crystal & case & theory & remark & result \\
\hline
thermal ALD of Ni on Ni(111) from Ni(EtCp)2, then O2, then CH3OH & doses: 10 Pa for 2 s then 100 Pa for 10 s then 100 Pa for 10 s, with 5 s purges & a mean-field microkinetic model on optB88-vdW//rev-vdW-DF2 (worse than guessing on published processes) & this model missed its lab check; the model has no sink for the precursor's carbon, so any that stays limits growth; saturation is unsure, as dense layers rebuild the surface; no growth of Ni, with solid NiO favoured; that may be false, as this functional puts deposition too far uphill & net areal density of Ni atoms added per cycle at 100 °C 0.00 atoms/nm² \\
thermal ALD of NiSi on Ni/Si-terminated NiSi(010) (axes b < a < c) from NiCl2, then SiH3CH3 & doses: 10 Pa for 2 s then 100 Pa for 10 s, with 5 s purges & a mean-field microkinetic model on rev-vdW-DF2 (worse than guessing on published processes) & this model missed its lab check; growth may be false or begin too cold, as the functionals may put it too far downhill; growth from the precursor alone may be false; some by-products' volatility is assumed; saturation is unsure, as dense layers rebuild the surface; self-limited growth, off the film's composition, with solid C favoured; growth may be false, as a reactant would probably just condense & net areal density of Ni atoms added per cycle at 200 °C 9.3 atoms/nm²; net areal density of Si atoms added per cycle at 200 °C 0.47 atoms/nm² \\
thermal ALD of NiSi2 on Si-terminated NiSi2(111) from Ni(EtCp)2, then SiCl4, then H2 & doses: 10 Pa for 2 s then 100 Pa for 10 s then 100 Pa for 10 s, with 5 s purges & a mean-field microkinetic model on optB88-vdW//rev-vdW-DF2 (worse than guessing on published processes) & this model missed its lab check; growth from the precursor alone may be false; the model has no sink for the precursor's carbon, so any that stays limits growth; saturation is unsure, as dense layers rebuild the surface; unlimited, CVD-like growth from an endless supply of gas, off the film's composition, with solid C favoured & net areal density of Ni atoms added per cycle at 300 °C 200 atoms/nm²; net areal density of Si atoms added per cycle at 300 °C 0.11 atoms/nm² \\